Calculated properties

r2SCANh run on LiMg2AlSe4 (space group Pmn21) finished: calculated minimum direct band gap = 4.16 eV, crystal density = 3.34 g/cc, E_hull (compound itself excluded from the hull) = 1 meV/atom
r2SCAN+U run on NiMnP2O7 (space group C2) finished: maximum on-site magnetic moment = 4.24 μB, magnetic polarization J = 0.00 T, energy change from FM to the most stable non-FM ordering = -2.8 meV per magnetic atom
r2SCAN+U run on Mo3O6(PO4)2 (space group C2) finished: ΔE_f = -2.1 eV/atom
r2SCAN+rVV10 run on LiOH·2H2O (space group P1) finished: calculated band-gap energy = 5.5 eV
r2SCAN+rVV10 run on Cd13Sb10 (space group P-1) finished: volume = 28 Å^3/atom
r2SCAN+rVV10 run on Mg3Cd2O4(OH)2 (space group P-3m1) finished: ΔE_f = -2.0 eV/atom
r2SCAN+rVV10 run on ZrTaSe (space group P4/nmm) finished: ΔE_f = -0.9 eV/atom
LDA run on LaPt4Pb12 (space group Im-3) finished: ΔE_f = -0.2 eV/atom
HSE run on BeSiO3 (space group Ama2) finished: volume = 12 Å^3/atom
r2SCAN+rVV10 run on Cs2AgSbCl6 (space group P4mm) finished: ΔE_f = -1.6 eV/atom
r²SCAN run on Ra3Sm4O9 (space group R32) (remark: 4f moments left out) finished: magnetic moment = 0.0 μB per atom
r2SCAN+rVV10 run on Na2SiO3 (space group Cmc21) finished: crystal density = 2.68 g/cc, E_hull (compound itself excluded from the hull) = -52 meV/atom, E_coh = 5.19 eV/atom; vs expt.: density 2.614 g/cm³
HSE run on Ba3CeSe7 (space group Imm2) finished: calculated minimum direct band gap = 1.85 eV
r2SCAN+rVV10 run on ThGeF8 (space group Cm) finished: compression modulus = 34 GPa
r²SCAN run on Li5TiN3 (space group Imm2) finished: crystal density = 2.44 g/cc, E_hull (compound itself excluded from the hull) = -106 meV/atom, E_coh = 3.98 eV/atom; vs expt.: Li5TiN3 (cubic, Ia-3): density 2.3 g/cm³
r²SCAN run on LaCuF6 (space group R-3m) finished: maximum on-site magnetic moment = 1.21 μB, magnetic polarization J = 0.00 T, energy change from FM to the most stable non-FM ordering = -22 meV per magnetic atom